First-principles data

Q: What does DFT (r2SCAN) give for tetragonal Sc₂FeAlC [P4/mmm, #123] (remark: metallic, and in good metals electrons carry most of the heat)?
A: The bulk over shear modulus is 1.43, the longitudinal sound speed is 7.42 km/s, the transverse sound speed is 4.46 km/s, the mean sound speed is 4.94 km/s, the Debye temperature is 589 K and the minimum lattice thermal conductivity is 1.5 W/(m K).

Task: estimate the DFT (r2SCAN) result for SrCaZnSn [F-43m].
Answer: bulk over shear modulus 1.29, longitudinal sound speed 4.00 km/s, transverse sound speed 2.47 km/s, mean sound speed 2.73 km/s, Debye temperature 264 K and minimum lattice thermal conductivity 0.53 W/(m K)